reactant complex of the gas-phase insertion Si(CH3)3(N(CH3)2) + SiCl2 → CH3N(CH3)Si(CH3)2SiCl2CH3, in the singlet electronic state; PW6B95-D3(BJ)//ωB97X-D3(BJ) (remark: not checked against measurements); enthalpy at 298 K relative to the separated reactants -100.5 kJ/mol
the product complex of the gas-phase silylation SnCl2 + Si2H6 → Sn(SiH3)Cl + SiH3Cl, singlet; ωB97M-V//ωB97X-D3(BJ) (remark: not checked against measurements); enthalpy at 298 K relative to the separated reactants 7.2 kJ/mol
product complex of the gas-phase reaction Si(CH3)3(NHSi(CH3)3) + HOSiH2OSiH2OH → Si(CH3)3(OSiH2OSiH2OH) + Si(CH3)3(NH2), singlet; second reactant: a molecular model of a pair of neighbouring silanols; surface modeled: silica; ωB97M-V//ωB97X-D3(BJ) (remark: not checked against measurements); enthalpy at 298 K relative to the separated reactants -102.2 kJ/mol
reactant complex of the gas-phase reaction MoO2Br2 + Si(OH)(OSiH3)3 → MoO2(OSi(OSiH3)3)Br + HBr, singlet; second reactant: a molecular model of a lone silanol; surface modeled: silica; r2SCAN-D4//ωB97X-D3(BJ) (remark: not checked against measurements); enthalpy at 298 K relative to the separated reactants -40.0 kJ/mol
reactant complex for gas-phase oxidative addition of HCl to RhCl3 to give RhHCl4, in the singlet electronic state; PW6B95-D3(BJ)//ωB97X-D3(BJ) (remark: not checked against measurements; a ground state's spin is unsure); enthalpy at 298 K relative to the separated reactants -44.7 kJ/mol
reactant-side complex (CH3C(O)OH + Si(O)(OSiH3)3 → CH2C(O)OH + Si(OH)(OSiH3)3, gas phase), doublet; second reactant: a molecular model of a non-bridging oxygen, which is an Si-O radical; surface modeled: silica; PBE0-D3(BJ)//ωB97X-D3(BJ) (remark: not checked against measurements); enthalpy at 298 K relative to the separated reactants -56.6 kJ/mol
the reactant complex of the gas-phase oxygen transfer Ir(acac) + N2O → IrO(acac) + N2, singlet; acac: acetylacetonate; ωB97M-V//ωB97X-D3(BJ) (remark: not checked against measurements; strong spin-orbit coupling is left out); enthalpy at 298 K relative to the separated reactants -130.2 kJ/mol
reactant complex of the gas-phase reaction Hf(N(CH3)2)3Cp + HOSiH2OSiH2OH → Hf(OSiH2OSiH2OH)(N(CH3)2)2Cp + HN(CH3)2, singlet; second reactant: a molecular model of a pair of neighbouring silanols; surface modeled: silica; PW6B95-D3(BJ)//ωB97X-D3(BJ) (remark: not checked against measurements); enthalpy at 298 K relative to the separated reactants -55.5 kJ/mol
an intermediate of the gas-phase oxidative addition W(CO)5 + CH4 → WH(CH3)(CO)5, singlet, with both the old and the new bonds, off the path; ωB97M-V//ωB97X-D3(BJ) (remark: not checked against measurements); enthalpy at 298 K relative to the separated reactants -40.1 kJ/mol
pre-reactive complex in the gas-phase insertion reaction of InCl3 with SiF2 to give In(SiClF2)Cl2, in the singlet electronic state; r2SCAN-D4//ωB97X-D3(BJ) (remark: not checked against measurements); enthalpy at 298 K relative to the separated reactants -56.6 kJ/mol
reactant complex of the gas-phase reaction Hf(CH3O)3Cp + C6H5OH → Hf(OC6H5)(CH3O)2Cp + CH3OH, singlet; second reactant: a molecular model of a phenolic hydroxyl; surface modeled: an oxidised carbon mask, or a resist; PW6B95-D3(BJ)//ωB97X-D3(BJ) (remark: not checked against measurements); enthalpy at 298 K relative to the separated reactants -40.6 kJ/mol
intermediate of the gas-phase protolysis Si(CH3)3(N(CH3)2) + HI → SiI(CH3)3 + HN(CH3)2, singlet PES, new H–N bond alongside the initial Si–N bond, without any other reacting bonds; PBE0-D3(BJ)//ωB97X-D3(BJ) (remark: not checked against measurements); enthalpy at 298 K relative to the separated reactants -79.8 kJ/mol
reactant complex of the gas-phase reaction Ru(dmbd)(CO)2 + Si(OH)(NH2)3 → RuH(OSi(NH2)3)(dmbd)(CO)2, singlet; second reactant: a molecular model of a silanol on nitride; surface modeled: silicon nitride; dmbd: 2,3-dimethylbutadiene; PW6B95-D3(BJ)//ωB97X-D3(BJ) (remark: not checked against measurements); enthalpy at 298 K relative to the separated reactants -106.8 kJ/mol
the reactant complex of the gas-phase oxidative addition MoCl4 + SiH4 → MoH(SiH3)Cl4, triplet; PW6B95-D3(BJ)//ωB97X-D3(BJ) (remark: not checked against measurements); enthalpy at 298 K relative to the separated reactants -9.5 kJ/mol
post-reactive complex for GaF3 + BH3 → GaHF2 + BH2F (ligand exchange, gas phase), in the singlet electronic state; PBE0-D3(BJ)//ωB97X-D3(BJ) (remark: not checked against measurements); enthalpy at 298 K relative to the separated reactants -180.5 kJ/mol
reactant complex of the gas-phase oxidative addition Rh(hfac)(CO) + NH3 → RhH(hfac)(NH2)(CO), singlet; hfac: hexafluoroacetylacetonate; r2SCAN-D4//ωB97X-D3(BJ) (remark: not checked against measurements); enthalpy at 298 K relative to the separated reactants -187.8 kJ/mol
intermediate of the gas-phase ligand exchange Ru(EtCp)2 + Al(CH3)3 → Ru(EtCp)(CH3) + Al(EtCp)(CH3)2, S = 0, new bonds formed and old bonds not yet broken; PW6B95-D3(BJ)//ωB97X-D3(BJ) (remark: not checked against measurements); enthalpy at 298 K relative to the separated reactants 119.2 kJ/mol
reactant complex for gas-phase oxidative addition of N2H4 to RhCl(CO)2 to give Rh(NH2)2Cl(CO)2, in the singlet electronic state; r2SCAN-D4//ωB97X-D3(BJ) (remark: not checked against measurements); enthalpy at 298 K relative to the separated reactants -161.8 kJ/mol
post-reactive complex for MoO2Br2 + Si2H6 → MoH(O)2Br + SiH3SiH2Br (ligand exchange, gas phase), in the singlet electronic state; ωB97M-V//ωB97X-D3(BJ) (remark: not checked against measurements); enthalpy at 298 K relative to the separated reactants 23.4 kJ/mol
reactant complex of the gas-phase silylation Cu(iPr-amd) + SiH4 → Cu(SiH3) + HiPr-amd, singlet; HiPr-amd: N,N'-diisopropylacetamidine, iPr-amd: N,N'-diisopropylacetamidinate; r2SCAN-D4//ωB97X-D3(BJ) (remark: not checked against measurements); enthalpy at 298 K relative to the separated reactants -130.8 kJ/mol
pre-reactive complex in the gas-phase insertion reaction of AlH(CH3)2 with SiCl2 to give Al(SiHCl2)(CH3)2, in the singlet electronic state; PBE0-D3(BJ)//ωB97X-D3(BJ) (remark: not checked against measurements); enthalpy at 298 K relative to the separated reactants -83.7 kJ/mol
the reactant complex of the gas-phase ligand exchange Pt(MeCp)(CH3)3 + Al(CH3)3 → Pt(CH3)4 + Al(MeCp)(CH3)2, singlet; PW6B95-D3(BJ)//ωB97X-D3(BJ) (remark: not checked against measurements); enthalpy at 298 K relative to the separated reactants -25.0 kJ/mol
intermediate of the gas-phase reaction Zr(N(CH3)2)4 + cyclo[OSiH2OSiH2] → Zr(OSiH2OSiH2N(CH3)2)(N(CH3)2)3, singlet, with both the old and the new bonds; second reactant: a molecular model of a siloxane ring of two Si; surface modeled: silica; ωB97M-V//ωB97X-D3(BJ) (remark: not checked against measurements); enthalpy at 298 K relative to the separated reactants -132.1 kJ/mol
reactant complex of the gas-phase reaction HfCl4 + cyclo[NHSiH2NHSiH2] → Hf(cyclo[NSiH2NHSiH2])Cl3 + HCl, singlet; second reactant: a molecular model of a silazane ring of two Si; surface modeled: silicon nitride; PBE0-D3(BJ)//ωB97X-D3(BJ) (remark: not checked against measurements; a structure keeps a stray imaginary mode); enthalpy at 298 K relative to the separated reactants -86.4 kJ/mol